Computed values

Q: What does ωB97M-V/C-PCM//B3LYP-D4 give for the aqueous reaction HF + [SiH(OH)(BH3)(SiH3)]⁻ → [SiF(OH)(BH3)(SiH3)]⁻ + H2 (1 M in pure H2O, no dissociation, no explicit solvent waters) (remark: ωB97M-V favors borates' fluorination far too much, to judge by measurements; continuum solvation is poor at so high a charge)?
A: The Gibbs energy of reaction at 25 °C is -126.5 kJ/mol.

Task: estimate the ωB97M-V/SMD//B3LYP-D4 result for the aqueous reaction CH3C(O)OOH + GeH2(GeH3)2 → CH3COOH + GeH2(GeH3)(OGeH3) (undissociated molecules at 1 mol/L in pure water, no explicit solvent) (remark: checked against only a few measurements).
Answer: Gibbs energy of reaction at 25 °C -344.9 kJ/mol and electronic energy of reaction -349.1 kJ/mol

Q: What does ωB97M-V/C-PCM//B3LYP-D4 give for the transformation of Si(CH3)3(NHSiH3) plus H2O into Si(OH)(CH3)3 plus SiH3(NH2) under aqueous conditions (1 M in pure H2O, no dissociation, no explicit solvent waters) (remark: checked against only a few measurements)?
A: The Gibbs energy of reaction at 25 °C is -43.5 kJ/mol.

Q: What does DLPNO-CCSD(T)/CBS//B3LYP-D4 plus ωB97M-V/SMD solvation give for the aqueous reaction H2O + Si(OH)3(OSi(OH)(OSi(OH)3)2) → Si(OH)4 + Si(OH)3(OSi(OH)2(OSi(OH)3)) (1 M in pure H2O, no dissociation, no explicit solvent waters) (remark: checked against only a few measurements)?
A: The Gibbs energy of reaction at 25 °C is 18.1 kJ/mol.

Q: What does LC-ωPBE-D3(BJ)/SMD//B3LYP-D4 give for the transformation of HCl plus SiF2(SiH3)2 into SiF2Cl(SiH3) plus SiH4 under aqueous conditions (1 M in pure H2O, no dissociation, no explicit solvent waters) (remark: checked against only a few measurements)?
A: The Gibbs energy of reaction at 25 °C is -102.3 kJ/mol.

Q: What does r2SCAN-D4/SMD//B3LYP-D4 give for the conversion of [Si(OH)(BH3)(SiH3)2]⁻ and H2O2 to [Si(OH)(BH3)(SiH3)(OSiH3)]⁻ and H2O in water (1 M in pure H2O, no dissociation, no explicit solvent waters) (remark: checked against only a few measurements)?
A: The Gibbs energy of reaction at 25 °C is -508.5 kJ/mol.

Q: What does ωB97M-V/C-PCM//B3LYP-D4 give for the aqueous reaction H3PO4 + [Si(OH)3(OGa(OH)3)]⁻ → [P(O)(OH)2(OGa(OH)3)]⁻ + Si(OH)4 (undissociated molecules at 1 mol/L in pure water, no explicit solvent) (remark: checked against only a few measurements)?
A: The Gibbs energy of reaction at 25 °C is -41.4 kJ/mol.

Q: What does LC-ωPBE-D3(BJ)/SMD//B3LYP-D4 give for the transformation of HF plus Si(OH)(GeH3)(SiH3)2 into SiF(OH)(GeH3)(SiH3) plus SiH4 under aqueous conditions (1 M in pure H2O, no dissociation, no explicit solvent waters) (remark: checked against only a few measurements; the continuum hydrates HF too weakly)?
A: The Gibbs energy of reaction at 25 °C is -119.0 kJ/mol.